{"formula": "GeSe", "case": "2D slab, +1.5% in-plane biaxial strain", "xc": "AM05", "frequency of the lowest Γ-point optical mode (negative values denote imaginary frequencies) [cm⁻¹]": 65.25}